Calculated properties

orthorhombic diantimony trisulfide, substitutional F on the S site (FS), Wyckoff position 4c, coordinated by 3 Sb at an average distance of 2.75 Å; HSE; distance from the F atom to its nearest neighbour, Sb (charge +1) 1.99 Å; displacement of the F atom from the lattice site (charge +1) 0.58 Å; distance from the F atom to its nearest neighbour, Sb (charge -1) 1.99 Å; displacement of the F atom from the lattice site (charge -1) 1.07 Å